SCAN+rVV10 predicts that Cu₃MoTi₄ (P4/mmm) (-2.4% axial strain in the [100] direction) has a net moment of 0.3 μB per atom.

DFT (LDA) gives IrCs₄S₄ (C2/m) (remark: not the ground state; doubtful: the run may have ended in a false, metastable or unconverged electronic or spin state) a net moment of 0.0 μB per atom.

DFT-r2SCAN gives L21 FeCo₂Si (+1.5% axial strain in the [111] direction) a net moment of 1.5 μB per atom. Measurements on unstrained FeCo2Si (L2_1, Fm-3m) find a saturation moment per atom of 1.5 μB (5 K, bulk, prepared at 1000 C).

WC gives LiGdMg₂ (I4/mmm) (same cell size and shape as Mg₂GdAg) a net moment of 0.0 μB per atom.

DFT-PBEsol predicts that Ag2Mn2TiSe6 (P-31m) has a net moment of 0.7 μB per atom.

r2SCAN+D3(BJ)-ATM gives Nb₃TiS₄Se₄ (P3m1) (under 1.5 GPa pressure) a net moment of 0.2 μB per atom.

DFT-PBEsol predicts that AgKMnTe2 (I-4m2) has a net moment of 0.0 μB per atom.

DFT-r2SCAN gives Co₄Si (I4/m) (FM configuration) a net moment of 1.2 μB per atom.

DFT-PBEsol predicts that C15 Fe₂Zr has a net moment of 1.0 μB per atom. As measured, it has a saturation moment per atom of 1.04 μB (cubic Laves, polycrystal, 4.2 K, saturation magnetization).

DFT-HSE06 predicts that MoNiMn₂O₆ (R3) (under 2 GPa pressure) (remark: doubtful) has a net moment of 0.8 μB per atom.

DFT-PBEsol predicts that Ba2SrFeS6 (I4/m) has a net moment of 0.4 μB per atom.

LAK predicts that VTaSi₆C₈ (Pm) (+1.5% axial strain in the [100] direction) has a net moment of 0.1 μB per atom.